Ge-terminated Si(001)-(2×1), clean apart from the reaction site, with Ge as the top atomic layer, reaction SiH2* → Si* + H2(g) (elimination from an adsorbed fragment; the group's H leaves with one of its own H atoms) bridging the two atoms of one dimer (Ge and Ge), cell cross-section 2.36 nm² parallel to the surface
functional: HSE06-D3(BJ)//r²SCAN+rVV10
remark: not checked against measurements
reaction energy (to the separated products): 1.57 eV
reaction energy (to the adsorbed products, before desorption): 1.46 eV
desorption energy of the gaseous product: 0.11 eV

Cu(111) (clean surface), reaction Ru(tmm)(CO)3 → Ru(CO)3* + tmm* (Ru(tmm)(CO)3 = tricarbonyl(trimethylenemethane)ruthenium) at a full inhibitor layer of butylamine (bound by BuNH2 → C4H10N* + ½ H2; 6.1 per nm²), cell footprint 1.48 nm²
functional: r²SCAN+rVV10
remark: not checked against measurements; a surface atom is drawn up, over an unknown barrier; from a constrained structure, not a true saddle; its electronic state is in doubt
transition-state energy (relative to the separated reactants): 3.23 eV
activation barrier (from the adsorbed state): 3.54 eV
shift of the transition-state energy by the inhibitor (inhibited less uninhibited surface, each at its best site): 3.76 eV

bare Ru(0001) slab, surface Ru atom (bonded to 9 Ru, and to Cl of the adsorbate; level with the adsorbate-free surface's top heavy atom; one of 8 alike) beside reacted MoOCl4 (split into ClMoO (on Ru) and 3 × Cl (on Ru)), θ = 0.99 nm⁻²
functional: r²SCAN+rVV10
remark: other products may be lower
shortest bond length Ru-Ru: 2.55 Å
longest bond length Ru-Ru: 2.76 Å
bond length Ru-Cl (to the adsorbate): 2.47 Å

aqueous cleavage of the Ge-N bond of Ge(OH)3-NHGeH3 (a cluster model of germanium oxynitride) by HF with H3O⁺, associative mechanism, 3 additional explicit waters, preformed etchant complex at 1 mol/L
functional: LC-ωPBE-D3(BJ)/SMD//B3LYP-D4
remark: this method missed its lab check
Gibbs energy of the reactant complex relative to the separated reactants (25 °C): -20.5 kJ/mol
Gibbs energy of the first transition state relative to the separated reactants (Ge-F forms and H transfer, 25 °C): -10.7 kJ/mol
Gibbs energy of the intermediate relative to the separated reactants (adduct, 25 °C): -46.8 kJ/mol
Gibbs energy of the second transition state relative to the separated reactants (Ge-N breaks, 25 °C): 11.7 kJ/mol
Gibbs energy of the product complex relative to the separated reactants (25 °C): -61.7 kJ/mol

an isolated pair of neutral Si and Te atoms, lowest electronic state found, positive if the Te end is positive
functional: scalar-relativistic r²SCAN
dipole moment (2 Å apart): 0.28 D

decomposition of chemisorbed or physisorbed SiCl₂F to surface-bound SiCl₂ and F on Co/Si-terminated CoSi(100)
functional: r²SCAN+rVV10//rev-vdW-DF2
remark: the same calculation in rev-vdW-DF2 missed its lab check; the slab's lower magnetic state isn't used
activation barrier from the adsorbed reactant: 0.46 eV

Cu₂O(100) with bridging OH at an areal density of 5.6/nm², standing in for copper's native oxide, reaction Ti(NMe2)4 → Ti(NMe2)3* + NMe2* (with further changes of bonds; Ti(NMe2)4 = tetrakis(dimethylamido)titanium), cell footprint 1.43 nm²
functional: rev-vdW-DF2//r²SCAN+rVV10
remark: r2SCAN+rVV10 missed its lab check on barriers
activation barrier (from the adsorbed state): 0.79 eV
transition-state energy (relative to the separated reactants): -0.10 eV

amorphous Al₂O₃ with 7.2 F atoms/nm², Si atom (bonded to N and 3 C) of intact adsorbed SiMe3(NMe2), θ = 0.90 nm⁻²
functional: HSE06 ΔSCF on r²SCAN+rVV10 geometries
remark: not checked against measurements; one small patch, and a learned potential made the glass; the surface is metastable, as it has a lower form; a bond of the surface opens
core-level Si 2p3/2 binding-energy shift (relative to Si bonded to N and 3 C in gaseous SiMe3(NMe2)): 1.52 eV

amorphous form of InGaZnO₄, Ga atom (bonded to 5 O; 3.71 Å from the defect) at interstitial H (charge +1; as a hydroxyl; nearest metals Ga at 2.5 Å, Zn at 2.6 Å, Zn at 2.7 Å, In at 2.7 Å and Zn at 3.1 Å)
functional: LAK on r²SCAN geometries
remark: such values missed their lab check; a learned potential made the glass
quadrupole coupling C_Q of ⁷¹Ga: 16.3 MHz

bare W(110), inhibitor layer of acetic acid (bound by AcOH → C2H3O2* + ½ H2), 1.48 nm² cell, 0.7 molecules per nm²
functional: r²SCAN+rVV10
fraction of the surface covered by the molecules' van der Waals spheres: 0.10
diameter of the widest opening: 10.6 Å
mean height of the molecules' top atoms above the surface: 4.7 Å

Si₃N₄(0001) (β phase, NH₂: 6.0 nm⁻², NH: 6.0 nm⁻²), C atom (in C5HF6O2, which has no bond to the surface; bonded to H and 2 C) of reacted hexafluoroacetylacetone (enol) (split into C5HF6O2 (with no bond to the surface) and H (on N)), θ = 0.67 nm⁻²
functional: r²SCAN+rVV10
remark: other products may be lower
bond length C-H: 1.08 Å
shortest bond length C-C: 1.40 Å
longest bond length C-C: 1.41 Å
height above the adsorbate-free surface's top heavy atom: 3.2 Å

B3 aluminum phosphide, cobalt interstitial (Coᵢ)
functional: DFT-HSE06
remark: a lower state may be missing; less sure for a partly filled d or f shell; this method missed its lab check
transition level above valence band (+1/0): 2.14 eV
transition level below conduction band (+1/0): 0.14 eV

CH₂CH(CH)O on Ir(211)
functional: optB88-vdW//rev-vdW-DF2
remark: the same calculation in rev-vdW-DF2 missed its lab check
formation energy (against CH4(g), H2O(g) and H2(g)): 2.47 eV

the reaction Rh(EtCp)(cod)(g) + 81/2 H2O2(g) → Rh(s) + 15 CO2(g) + 51 H2O(g), cod: 1,5-cyclooctadiene
functional: RPBE//rev-vdW-DF2
remark: this method missed its lab check, putting depositions too far uphill
electronic reaction energy: -128.48 eV
reaction free energy with each gas at 1 bar (200 °C): -145.46 eV
reaction free energy with each gas at 1 bar (300 °C): -148.81 eV
reaction free energy with each gas at 1 bar (400 °C): -152.06 eV

the reaction Ti(C6H6)* → Ti(cyclo[CCHCHCHCHCH])* + H* on Si-terminated C54-TiSi2(111)
functional: rev-vdW-DF2
remark: the barrier may be too low, as DFT didn't follow the whole path
C-H distance in the transition state (breaking bond): 1.89 Å
magnitude of the transition state's imaginary frequency (rigid slab): 134 cm-1
net Bader charge on the adsorbate in the transition state: -0.05 e
zero-point correction to the forward barrier: -0.19 eV

a 3-atom In cluster on Ta(110), unreacted with the surface
functional: DFT-PBEsol
remark: the same calculation in r2SCAN+rVV10 missed its lab check
energy of the heaped or upright form less the flat-lying form: 1.08 eV